DFT results

At the AM05 level, rhombohedral Fe6C3N2 in R-3m (at 4 GPa) shows a calculated E_g of 0.0 eV.
According to rev-vdW-DF2, orthorhombic ordered W0.5Mo0.5O2 in Amm2 has a mean atomic volume of 12 Å³/atom.
According to PBEsol+DMFT, orthorhombic Nb3Co3Pt2 in Pmm2 (using the Mo3Co3Pt2 cell parameters) has a largest lasting magnetic moment of any d shell in the paramagnetic regime of 0.762 Bohr magnetons, a maximum short-time (τ = 0) d-shell moment of 1.726 Bohr magnetons and an effective mass enhancement of 1.888.
According to DFT (LDA), La3Cu4Sn4 in I-43m (on the lattice of La3Cu4Ga4) has an electronic DOS in a window of about ±0.4 eV centered on the Fermi energy of 0.596 states/eV per atom.
At the GAM level, rhombohedral ordered SnS0.4Se0.4Te0.2 in R3m (remark: doubtful: it relaxed to a cell whose proportions differ from the given one's by over 8%) shows a mean atomic volume of 33 Å³/atom.
At the DFT (r2SCAN) level, trigonal MnCu4In3 in P3m1 (using the AgCu4In3 cell parameters) shows an electronic DOS in a window of about ±0.2 eV centered on the Fermi energy of 0.363 states/eV per atom, a spin polarization near the Fermi level of -6.84 % and a largest single-site spin moment (m_max) of 4.022 Bohr magnetons.
According to hybrid DFT (HSE06), tetragonal SrLaVO4 in I4mm has a largest single-site spin moment (m_max) of 1.575 Bohr magnetons.
At the hybrid DFT (HSE06) level, monoclinic Pb2ZnSnSe2S2 in Pm (remark: doubtful: it includes the strain energy of another functional's geometry) shows an enthalpy of formation of -0.5 eV/atom.
At the hybrid DFT (HSE06) level, tetragonal LaAsO4 in I41/amd (-3% equibiaxial strain in (001)) shows a calculated minimum direct energy gap of 6.248 eV and an average of the two in-plane principal stresses (tension taken as positive) of -6.402 GPa.
According to r²SCAN-L, tetragonal Ag2Li2TiS4 in I-42m has a mean atomic volume of 21 Å³/atom.
At the EV93 level, Mn5Fe in Cmmm shows an electronic DOS in a window of about ±0.2 eV centered on the Fermi energy of 0.890 states/eV per atom, a spin polarization near the Fermi level of -55.85 % and a largest single-site spin moment (m_max) of 3.578 Bohr magnetons.
According to DFT (LDA), trigonal Ga6P2BiSb3 in P3m1 has a mean atomic volume of 25 Å³/atom.
According to PET-OMat-S (machine-learned potential), tetragonal ordered Ba0.75Ca0.25TaIr in I4mm (uniaxial strain ε = +0.8% along [100]) has a mean atomic volume of 28 Å³/atom.
According to PBEsol+D3(BJ), cubic Cd3In in Pm-3m (+1.6% equibiaxial strain in (001)) has an electronic DOS in a window of about ±0.2 eV centered on the Fermi energy of 0.363 states/eV per atom and an average Fermi velocity of 13.54 10⁵ m/s.
According to DFT (r2SCAN), cubic Hf5SnN8 in F-43m has a calculated minimum direct energy gap of 1.359 eV.
At the DFT (r2SCAN) level, orthorhombic LaTaN2O in Fmmm (uniaxial strain ε = +1.5% along [100]) shows an elastic strain energy of 2.974 meV per atom and a uniaxial stress (tension positive) of 4.973 GPa.
At the BEEF-vdW level, orthorhombic Cu2HgSnTe4 in Aem2 shows an enthalpy of formation of -0.1 eV/atom.
According to PET-OMat-S+D3(BJ) (machine-learned potential), monoclinic ZnN6 in P21/c has an enthalpy of formation of 0.2 eV/atom. When ZnN6 (phase not stated) is measured, the formation enthalpy is 52 kcal/mol, or 0.322 eV/atom (298.15 K).
According to hybrid DFT (HSE06), CaCdPH in P63mc (+2% biaxial strain in the (0001) plane, other dimensions held) has a calculated minimum direct energy gap of 2.016 eV, an elastic strain energy of 6.334 meV per atom and an average of the two in-plane principal stresses (tension taken as positive) of 2.656 GPa.
At the rSCAN level, orthorhombic Li2MgBr4 in Cmmm (remark: doubtful) shows a harmonic average of the effective mass of holes over crystal directions of 1.042 m₀.
According to AK13, C18H8N4O2 in C2/m (+2% uniaxial strain along [100]) (remark: doubtful) has an electron effective mass m* of 3.71 m₀.
At the optB86b-vdW level, tetragonal Mn2PbAl in P4/mmm (using the Mn2GaAl cell parameters) shows a net magnetization of 0.6 μB/atom.
According to DFT-PBEsol, trigonal NiAgCuAl5 in P3m1 has an electronic DOS in a window of about ±0.2 eV centered on the Fermi energy of 0.286 states/eV per atom.
According to PET-OMat-S (machine-learned potential), cubic ZrNi4In in F-43m has a mean atomic volume of 14 Å³/atom.
According to DFT-PBEsol, BiTlF6 in Fm-3m (-2.4% uniaxial strain along [001]) has a harmonic average of the effective mass of holes over crystal directions of 0.681 m₀, an elastic strain energy of 8.094 meV per atom and a uniaxial stress (tension positive) of -4.863 GPa.
According to r²SCAN+D3(BJ), monoclinic HfSnS3Se in Cm has a ⟨d_NN⟩ (Sn site, 6-fold coordination) of 2.597 Å.
At the hybrid DFT (HSE06) level, chalcopyrite MgGeP2 (at 1.5 GPa) shows a calculated E_g of 2.1 eV. Measurements on MgGeP2 (sphalerite, F-43m) at ambient pressure find a band gap of 2.0 eV.
According to MGGAC, orthorhombic SeO2 in P212121 has a harmonic average of the effective mass of holes over crystal directions of 5.793 m₀.
At the DFT (r2SCAN) level, monoclinic Au6In2Sn in C2/m shows a mean atomic volume of 20 Å³/atom.
At the vdW-DF-C09 level, MnNi3S4 in P-43m shows a calculated E_g of 0.0 eV.
At the DFT-PBEsol level, tetragonal CaIrAl4Si2 in P4/mmm shows an electronic DOS in a window of about ±0.2 eV centered on the Fermi energy of 0.201 states/eV per atom.
According to OFR2, Ge3Si3C4 in Imm2 has a reflectance (589 nm) of 22.46 %, an index of refraction n for 589 nm light of 2.749, an extinction coefficient at 589 nm of 0.356, an index of refraction n for 193 nm light of 2.483 and an extinction coefficient at 193 nm of 2.831.